Simulation summary

DFT (r2SCAN) predicts that the 193Ir Mössbauer spectrum of SnIrO4 (space group Cmmm) has a quadrupole splitting (Ir) of -2.34 mm/s, a field gradient Vzz (Ir) of -15.1 ×10²¹ V/m² and a field gradient's asymmetry (Ir) of 0.14.
r2SCAN+SOC gives CoNi (space group C2/m) an orbital moments (spins along [1 0 −0.87], Co) of 0.083 μB, an orbital moments (spins along [1 0 −0.87], Ni) of 0.045 μB, an orbital moments (spins along [0.35 0 1], Co) of 0.077 μB and an orbital moments (spins along [0.35 0 1], Ni) of 0.046 μB.
r2SCAN+SOC gives Ti₂NbFe₃ (space group P4/mmm) a magnetic anisotropy constant of -0.20 MJ/m³ and a magnetic anisotropy energy of -0.035 meV per magnetic atom.
r2SCAN with HSE06 band edges predicts that interstitial In in Ra2In2O5 (space group Ima2) (in the growth that favours it most) (remark: further charges may be stable) has a formation energy with Fermi level in mid gap of 0.29 eV.